PBEsol+DMFT run on BaRhTeO6 [P312], (11-20) surface, 5.2 Å film finished: maximum dynamically screened moment of a d shell in the paramagnetic state = 0.626 μB, maximum instantaneous local moment of a d shell = 1.361 μB
PBEsol+DMFT run on CsCuF3 [I4/mcm] finished: maximum dynamically screened moment of a d shell in the paramagnetic state = 0.951 μB, maximum instantaneous local moment of a d shell = 0.980 μB
PBEsol+DMFT run on (001)-oriented WCr2 surface [#139], 4.4 Å film finished: maximum dynamically screened moment of a d shell in the paramagnetic state = 2.853 μB, maximum instantaneous local moment of a d shell = 3.325 μB
PBEsol+DMFT run on pentavanadium trisilicide [#193], As at the Si position, 1 in 12 finished: maximum dynamically screened moment of a d shell in the paramagnetic state = 0.520 μB, maximum instantaneous local moment of a d shell = 1.973 μB
PBEsol+DMFT run on HfFe5 [#216], neutral missing Hf atom, 24-atom cell finished: maximum dynamically screened moment of a d shell in the paramagnetic state = 2.551 μB, maximum instantaneous local moment of a d shell = 2.783 μB
PBEsol+DMFT run on (100)-oriented BaSr2RhO5 surface [#71], 3.8 Å film finished: maximum dynamically screened moment of a d shell in the paramagnetic state = 0.812 μB, maximum instantaneous local moment of a d shell = 1.426 μB
PBEsol+DMFT run on RuAgAuO5 [Imm2] finished: maximum dynamically screened moment of a d shell in the paramagnetic state = 0.006 μB, maximum instantaneous local moment of a d shell = 1.509 μB
PBEsol+DMFT run on CoAu3Al6 [#156] finished: maximum dynamically screened moment of a d shell in the paramagnetic state = 0.074 μB, maximum instantaneous local moment of a d shell = 1.300 μB
PBEsol+DMFT run on MoRuCoAl9 [#1], neutral missing Al atom (site 4 of 5), 36-atom cell finished: maximum dynamically screened moment of a d shell in the paramagnetic state = 0.716 μB, maximum instantaneous local moment of a d shell = 1.736 μB
PBEsol+DMFT run on Nb3Mo5 [Im-3m], neutral Nb vacancy, 32-atom cell finished: maximum dynamically screened moment of a d shell in the paramagnetic state = 0.090 μB, maximum instantaneous local moment of a d shell = 1.778 μB
PBEsol+DMFT run on D019 MoCo3, Cu at the Mo position, 25% Cu finished: maximum dynamically screened moment of a d shell in the paramagnetic state = 0.469 μB, maximum instantaneous local moment of a d shell = 1.770 μB
PBEsol+DMFT run on K3Ni2F7 [#139], Se at the F position (site 3 of 3), 1 in 14 (remark: not the ground state) finished: maximum dynamically screened moment of a d shell in the paramagnetic state = 1.936 μB, maximum instantaneous local moment of a d shell = 1.952 μB
PBEsol+DMFT run on HfMoFe4 [#216], neutral antisite Mo on the Hf sublattice, 24-atom cell finished: maximum dynamically screened moment of a d shell in the paramagnetic state = 0.924 μB, maximum instantaneous local moment of a d shell = 1.999 μB
PBEsol+DMFT run on (111)-oriented Ti6CSb2 surface [#225], 4.8 Å film finished: maximum dynamically screened moment of a d shell in the paramagnetic state = 0.286 μB, maximum instantaneous local moment of a d shell = 1.668 μB, m*/m_band = 1.291
PBEsol+DMFT run on Co2AlSi [#225], As at the Si position, 1 in 8 finished: maximum dynamically screened moment of a d shell in the paramagnetic state = 0.312 μB, maximum instantaneous local moment of a d shell = 1.327 μB
PBEsol+DMFT run on Co5Pt7 [#8] finished: maximum dynamically screened moment of a d shell in the paramagnetic state = 1.323 μB, maximum instantaneous local moment of a d shell = 1.808 μB